Crystal; Case; Method; Remark; dTS(H–C) of the bond formed in the reaction [Å]; Si–C separation at the saddle point for the bond that breaks [Å]; O–H separation at the saddle point for the bond that breaks [Å]; TS imaginary frequency (lower bound) [cm⁻¹]; Zero-point energy change from the reactant state to the transition state [eV]
a-SiO2 (4.1 OH/nm²); "reaction C7H18NO2Si* + H* → C3H9N + C4H10O2Si* at a full inhibitor layer of (3-aminopropyl)triethoxysilane (bound by APTES + H* → SiC7H18NO2* + C2H6O; 1.4 per nm²), 1.45 nm² cell"; r²SCAN+rVV10; "one patch of a glass that a learned potential made; the saddle covers only part of the step; the slab has a lower form"; 1.27; 2.03; 1.51; 669; -0.18